First-principles data

formula & case & method & remark & quadrupole coupling C_Q of ¹¹⁵In [MHz] \\
\hline
amorphous form of In₂O₃ & In atom (bonded to 5 O and 1 H; to 5 O without the defect; 2.02 Å from the defect) at interstitial H (charge -1; as H on metal; nearest metals In at 1.8 Å, In at 2.0 Å, In at 2.9 Å, In at 3.1 Å and In at 3.1 Å) & LAK on r²SCAN geometries & such values missed their lab check, which had only other elements; a learned potential made the glass; usually not the lowest form at this charge; includes a lasting rearrangement of the glass & 221 \\